When LaAl4Am3O12 in C2, No. 5 is calculated with r2SCAN, the E_hull is 15 meV/atom, the cohesive energy (E_coh) is 6.34 eV atom⁻¹, the theoretical density is 9.10 g cm⁻³ and the spin-orbit-corrected formation energy per atom is -3.391 eV atom⁻¹.
When CaMn4O8 in C2/m, No. 12 is calculated with r2SCAN+U, the average net Bader charge per Ca atom is 1.66 e, the average net Bader charge per Mn atom is 1.90 e and the average net Bader charge per O atom is -1.16 e.
When BaMgAg2In in I-4m2 is calculated with r2SCAN, the C_abs/V of a small sphere in water (400–700 nm) is 30 μm²/μm³ and the C_abs/V of a small sphere in water (700–1350 nm) is 3.8 μm²/μm³.
When Tl2AgGeCl5 in Cmc21 is calculated with r2SCAN+rVV10, the formation energy is -0.99 eV atom⁻¹.